| Formula | Case | Theory | Remark | Photon energy at which the O K-edge absorption cross section first reaches 0.25 Mb [eV] | O K-edge XAS centroid (528–548 eV) [eV] | O K-edge NEXAFS peak position (1st of 2) [eV] | Position of the 2nd of 2 oxygen K-edge absorption peaks [eV] |
|---|---|---|---|---|---|---|---|
| melt-quenched amorphous InGaZnO4 (quench rate 270 K/ps) | O atom (neighbours Ga at 1.83 Å (which has 4 O), Ga at 1.84 Å (4 O), In at 2.17 Å (5 O)), defect-free, melt-quenched sample 6, broadened by 1 eV, energy scale aligned to the experimental peak of ZnO | r²SCAN with half a core hole | such values missed their lab check; a learned potential made the glass | 532.53 | 539.03 | 535.5 | 538.2 |